DFT results

harmonic transition-state theory on r2SCAN+rVV10//rev-vdW-DF2 run on CHCNH* dissociation into CNH* and CH* on Rh(111) (remark: the same calculation in rev-vdW-DF2 missed its lab check on barriers; the slab's lower magnetic state isn't used) finished: log10 of the forward rate constant in s⁻¹ (200 °C) = 6.2, log10 of the forward rate constant in s⁻¹ (300 °C) = 7.4, log10 of the forward rate constant in s⁻¹ (400 °C) = 8.3, log10 of the backward rate constant in s⁻¹ (300 °C, per site at unit coverages) = 0.7
harmonic transition-state theory on rev-vdW-DF2 run on the reaction CHCHCHCHCH* → CHCHCHCHC* + H* on Ru(10-11) (remark: this method missed its lab check on barriers) finished: log10 of the forward rate constant in s⁻¹ (200 °C) = 11.3, log10 of the forward rate constant in s⁻¹ (300 °C) = 11.6, log10 of the forward rate constant in s⁻¹ (400 °C) = 11.9, log10 of the backward rate constant in s⁻¹ (300 °C, per site at unit coverages) = 5.0
harmonic transition-state theory on r2SCAN+rVV10//rev-vdW-DF2 run on the reaction HCOOH* → HCOO* + H* on Mo(321) (remark: the same calculation in rev-vdW-DF2 missed its lab check on barriers) finished: log10 of the forward rate constant in s⁻¹ (200 °C) = 7.9, log10 of the forward rate constant in s⁻¹ (300 °C) = 8.7, log10 of the forward rate constant in s⁻¹ (400 °C) = 9.3, log10 of the backward rate constant in s⁻¹ (300 °C, per site at unit coverages) = -5.4, log10 of the reaction probability per collision from the gas (300 °C) = 0.0
harmonic transition-state theory on optB88-vdW//rev-vdW-DF2 run on reaction SiH* → H* + Si* on Si/Ti-terminated C54-TiSi2(131) (axes a < b < c) (remark: the same calculation in rev-vdW-DF2 missed its lab check on barriers) finished: log10 of the forward rate constant in s⁻¹ (200 °C) = 11.2, log10 of the forward rate constant in s⁻¹ (300 °C) = 11.6, log10 of the forward rate constant in s⁻¹ (400 °C) = 11.8, log10 of the backward rate constant in s⁻¹ (300 °C, per site at unit coverages) = 11.1
harmonic transition-state theory on RPBE//rev-vdW-DF2 run on the reaction cyclo[CH2CH2CH2CH2CH]* → cyclo[CH2CH2CH2CHCH]* + H* on Sc/Si-terminated ScSi(010) (axes c < a < b) (remark: the program warned about an electronic state) finished: log10 of the forward rate constant in s⁻¹ (200 °C) = 7.3, log10 of the forward rate constant in s⁻¹ (300 °C) = 8.3, log10 of the forward rate constant in s⁻¹ (400 °C) = 9.1, log10 of the backward rate constant in s⁻¹ (300 °C, per site at unit coverages) = 10.1
harmonic transition-state theory on rev-vdW-DF2 run on the reaction CCH2CH2CCCH2CHC* + O* → CCH2CH2CCCHCHC* + OH* on Ir(111) (remark: this method missed its lab check on barriers; a much lower path may exist) finished: log10 of the forward rate constant in s⁻¹ (200 °C, per site at unit coverages) = -0.7, log10 of the forward rate constant in s⁻¹ (300 °C, per site at unit coverages) = 1.8, log10 of the forward rate constant in s⁻¹ (400 °C, per site at unit coverages) = 3.6, log10 of the backward rate constant in s⁻¹ (300 °C, per site at unit coverages) = 3.8